Calculated properties

crystal  system  functional  remark  mean energy of reaction for building up this coverage from zero [eV]
Cl adsorbed on clean Si(100)-p(2×2) with tilted dimers, 13.5 atoms/nm²  reaction Cl(g) → Cl(surface), 1.18 nm² cell  r2SCAN+rVV10  this method missed its lab check on metals; a rebuilt layer, which a real surface needn't reach  -3.53
amorphous HfO2 with 6.7 OH per nm², after replacing 0.8 OH per nm² by Cl  reaction OH(surface) + HCl(g) → Cl(surface) + H2O(g), 1.20 nm² cell  HSE06//r2SCAN+rVV10  not checked against measurements; one patch of a glass that a learned potential made  -0.72
S adsorbed on clean Cu(110), coverage 16.7 nm⁻²  reaction H2S(g) → S(surface) + H2(g), 0.72 nm² cell  r2SCAN+rVV10  this method missed its lab check; a rebuilt layer, which a real surface needn't reach  -0.92